Computed values

[r2SCAN] LaNiAsO in P4/nmm, no. 129: states at the Fermi level = 0.38 per eV per atom
[r2SCAN] Mg5AgGa6 in Immm, no. 71: width of hyperbolic range = 0.00 eV, mean interband ε2 from 800 to 2500 nm = 33
[r2SCAN] RaLa2ZnO5 in I4/mcm: energy of formation = -3.03 eV/atom
[r2SCAN] YScCu2 in Amm2: states at the Fermi level = 0.87 per eV per atom